gas-phase protolysis Ta((CH3)3CN)(N(CH3)2)3 + N2H4 → Ta((CH3)3CN)(N(CH3)2)2(NH2NH) + HN(CH3)2 by ωB97X-D3(BJ) => Ta-N distance (reacting bond in the first reactant) 2.00 Å, Ta-N Mayer bond order (reacting bond in the first reactant) 1.06, Hirshfeld charge on the Ta in the first reactant 0.67 e, H-N distance (reacting bond in the second reactant) 1.02 Å, H-N Mayer bond order (reacting bond in the second reactant) 0.99
the third intermediate in the aqueous cleavage of the Ta-N bond of TaO(OH)2-NHTaO(OH)2 (a cluster model of the oxidised surface of a nitride of Ta) by HO2⁻ (keeping its O-O bond), 3 further explicit waters, etchant at 1 mol/L, a path on which the metal first binds the new group; at this point: with the bond whole and a new group other than water on the metal by B3LYP-D4/C-PCM => Ta-N distance (bond to the leaving group) 2.260 Å